Calculated properties

[WC] rock-salt GeC (Fm-3m), (001) face, 19.5 Å thick film (remark: doubtful: it includes the strain energy of another functional's geometry): E_surf = 0.86 J m⁻²
[SCAN] hexagonal close-packed Zr, (0001) face, 15.4 Å thick film (remark: doubtful: it includes the strain energy of another functional's geometry): E_surf = 1.76 J m⁻²; vs expt.: Zr (α (hcp), P63/mmc): mean surface energy 1.9 J/m²
[GGA-PBEsol] GaAl5N6 (P31m), (10-10) face, 14.1 Å thick film: E_surf = 2.41 J m⁻²
[GGA-PBE] MoTi (Cmmm), (100) face, 11.1 Å thick film: E_surf = 2.44 J m⁻²
[SCAN] rock-salt RbBr (Fm-3m), (001) surface, 6.8 Å film (remark: doubtful: it includes the strain energy of another functional's geometry): E_surf = 0.12 J m⁻²
[r²SCAN] chalcostibite CuSbS2 (Pnma), (100) face, 6.0 Å thick film: E_surf = 0.47 J m⁻²
[DFT-LDA] Sn2GePb (P3m1), (11-20) surface, 4.5 Å film (remark: doubtful: it includes the strain energy of another functional's geometry): E_surf = 0.57 J m⁻²
[PET-MAD-S 1.6+D3(BJ) (machine-learned potential)] InBPSb (P3m1), (11-20) face, 5.9 Å thick film: E_surf = 0.79 J m⁻²
[SevenNet-l3i5 (machine-learned potential)] NiCoB2 (Amm2), (010) face, 4.3 Å thick film: E_surf = 2.56 J m⁻²
[GGA-PBEsol] Cs2O (Pnnm), (001) face, 4.2 Å thick film: E_surf = 0.13 J m⁻²
[PET-MAD-S 1.6 (machine-learned potential)] SnGeO4 (P21/c), (010) face, 9.4 Å thick film: E_surf = 1.23 J m⁻²
[MEAM (force field)] FeMnNi2 (P4/mmm), (110) face, 7.4 Å thick film: E_surf = 1.93 J m⁻²